Simulation summary

crystal  system  functional  shortest adsorbate-to-substrate Al–Rh bond distance [Å]  shortest adsorbate-surface Al-Al bond length [Å]  shortest adsorbate-to-substrate H–Rh bond distance [Å]  r_max(Al–C), adsorbate-internal bonds [Å]  Al–H bond length in the adsorbate [Å]
AlH(CH₃)₂(ads) on (Al,Rh)-terminated RhAl(110) with CH₂CHCH₂(ads) already present at 3.0 nm⁻²  1.01 nm² cell  rev-vdW-DF2  2.58  3.04  1.65  2.00  1.97